DFT results

Q: What does r2SCAN meta-GGA give for monoclinic Y-Pt-Cu compound Y₄Pt₃Cu in Pm, monoclinic?
A: The shear modulus is 32.5 GPa, the elastic modulus (E) is 87.9 GPa, the lateral contraction ratio ν is 0.35, the density is 9.48 g cm⁻³, the bulk modulus (K) is 98.3 GPa and the universal elastic anisotropy (AU) is 0.30.

Task: estimate the r2SCAN meta-GGA result for monoclinic Sc₆Ge₂SiS₃ in C2/m, monoclinic.
Answer: ε′(633 nm) 3.9 and absorptive part ε2 of the complex permittivity for 633 nm light 14

Q: What does r2SCAN+rVV10 give for monoclinic CsLi₂ICl₂ in P2₁/m, monoclinic?
A: The electric field gradient (EFG) Vzz at cesium nuclei is 2.07 ×10²¹ V/m², the Cs quadrupolar asymmetry parameter ηQ is 0.80, the unsigned quadrupole coupling constant (QCC) of Cs is 0.172 MHz, the frequency of the uppermost Cs NQR line is 0.034 MHz, the electric field gradient (EFG) Vzz at lithium nuclei is -0.13 ×10²¹ V/m² and the Li quadrupolar asymmetry parameter ηQ is 0.82.

Q: What does r2SCAN+rVV10 give for monoclinic Tm(OH)₂Cl in P2₁/m, monoclinic?
A: The shear modulus is 36.6 GPa, the elastic modulus (E) is 92.5 GPa, the lateral contraction ratio ν is 0.26, the density is 5.88 g cm⁻³, the bulk modulus (K) is 60.6 GPa and the universal elastic anisotropy (AU) is 1.8.

Task: estimate the r2SCAN meta-GGA result for trigonal Ac₂O₂S in P3̄m1, trigonal.
Answer: hole effective mass in the ab plane 2.5 m_0 and effective hole mass along the crystallographic c axis 2.9 m_0

Q: What does r2SCAN+rVV10 shifted to the HSE06 gap give for triclinic C₁₇H₂₃NO₄ in P1, triclinic?
A: The refractive index n (λ → ∞) is 1.67, the high-frequency relative permittivity is 2.79, the index of refraction n for 589 nm light is 1.69, the Δn(λ → ∞) is 0.114, the Δn at 589 nm is 0.127 and the Abbe's number is 44.

Task: estimate the r2SCAN meta-GGA result for tetragonal Ti₄Bi₂P (titanium bismuth phosphide) in I4/mcm, tetragonal.
Answer: cell volume per atom 19.0 Å³/atom

Q: What does r2SCAN meta-GGA give for monoclinic Ba₃CaPt₂O₉ (barium calcium platinum oxide) in C2/c, monoclinic?
A: The magnitude of ms(Pt) with SOC is 0.00 μ_B and the net spin magnetic moment including spin–orbit interaction is 0.00 μB per formula unit.

Task: estimate the r2SCAN meta-GGA result for the 119Sn Mössbauer effect in monoclinic Sr-Cu-Sn compound Sr₂Cu₂Sn in C2/c, monoclinic.
Answer: isomeric shift of Sn referred to CaSnO₃ or SnO₂ 1.74 mm/s, Sn quadrupole splitting -0.27 mm/s, electric field gradient (EFG) Vzz at tin nuclei 3.31 ×10²¹ V/m² and Sn quadrupolar asymmetry parameter ηQ 0.14

Q: What does r2SCAN shifted to the HSE06 gap give for orthorhombic ZnGaON in Pca2₁, orthorhombic?
A: The refractive index n along [100] at λ = 589 nm is 2.18, the refractive index n along [010] at λ = 589 nm is 2.16 and the refractive index nc at 589 nm is 2.20.

Task: estimate the r2SCAN meta-GGA result for orthorhombic Sc₃TiN₄ (scandium titanium nitride) in Cmmm, orthorhombic.
Answer: imaginary part of the interband dielectric function at 3 eV 5.0 and imaginary part of the interband dielectric function at 5 eV 6.9

Q: What does r2SCAN meta-GGA give for monoclinic Sc₂Cr₄Al₃C₃ (scandium chromium aluminum carbide) in C2/c, monoclinic?
A: The log-log slope of magnetic moment versus volume is 1.94 and the bulk modulus (K) is 138 GPa.

Task: estimate the r2SCAN meta-GGA result for tetragonal Fe-Au-Zn compound FeAuZn₆ in P4/mmm, tetragonal.
Answer: Fe–Zn nearest-neighbor distance 2.63 Å, first-neighbor distance r(Zn–Zn) 2.63 Å and Au–Zn nearest-neighbor distance 2.74 Å

Q: What does r2SCAN meta-GGA give for MgNiAs in R-3m?
A: The Ni 3d projected DOS at the Fermi level (states/eV per Ni atom) is 0.75, the As 4s projected DOS at the Fermi level (states/eV per As atom) is 0.030 and the As 4p projected DOS at the Fermi level (states/eV per As atom) is 0.41.

Task: estimate the r2SCAN+U result for cubic SrLa₃Mn₄O₁₂ (strontium lanthanum manganese oxide) in Im3̄m, cubic.
Answer: Drude plasma frequency 3.37 eV, square root of the mean-square Fermi velocity 8.24 ×10⁵ m/s, electrical resistivity times electron MFP 36.0 ×10⁻¹⁶ Ω m² and spin polarization of the current 100 %

Q: What does r2SCAN meta-GGA give for tetragonal Ca₃Sn₂N₂ (calcium tin nitride) in I4/mmm, tetragonal?
A: The electric field gradient (EFG) Vzz at tin nuclei is -17.2 ×10²¹ V/m², the Sn quadrupolar asymmetry parameter ηQ is 0.00, the electric field gradient (EFG) Vzz at nitrogen nuclei is 5.10 ×10²¹ V/m², the N quadrupolar asymmetry parameter ηQ is 0.00, the unsigned quadrupole coupling constant (QCC) of N is 2.52 MHz and the frequency of the uppermost N NQR line is 1.89 MHz.